Computed values

According to scalar-relativistic CCSD(T), an isolated neutral F–In atom pair (lowest electronic state found, head-on collision, by centre-of-mass energy) (remark: not checked against measurements) has a r_min(E = 1 eV) of 1.470 Å, a r_min(E = 3 eV) of 1.426 Å, a r_min(E = 10 eV) of 1.321 Å, a r_min(E = 30 eV) of 1.163 Å, a r_min(E = 100 eV) of 0.925 Å and a r_min(E = 300 eV) of 0.694 Å.
According to r2SCAN+rVV10, the reaction Si-H + HF → Si-F + H2 of one molecule with one Si-H bond in non-crystalline SiCN hydrogenated to 39 at.% H (cell formula Si₃₆N₂₂C₂₈H₅₄) (at one 1.49 Å bond picked as typical, with the attacked Si bonded to 1 H and 3 C, and the leaving H to 1 Si) (remark: this method missed its lab check on reaction energies; the glass is a bond-switching model) has a reaction free energy (25 °C, 1 bar of each gas, by-product in the gas phase) of -1.54 eV, a reaction free energy (400 °C, 1 bar of each gas, by-product in the gas phase) of -1.46 eV and a reaction free energy (900 °C, 1 bar of each gas, by-product in the gas phase) of -1.39 eV.